{"formula": "Al3Mg2Si2", "sg": "C2/m, No. 12", "xc": "r²SCAN", "reflectance at 450 nm [%]": 71, "reflectance at 550 nm [%]": 69, "reflectance at 633 nm [%]": 72, "reflectance at 650 nm [%]": 72}
{"formula": "Ga4Ir4Ca3", "sg": "I-43m, No. 217", "xc": "r²SCAN", "reflectance at 450 nm [%]": 44, "reflectance at 550 nm [%]": 45, "reflectance at 633 nm [%]": 45, "reflectance at 650 nm [%]": 52}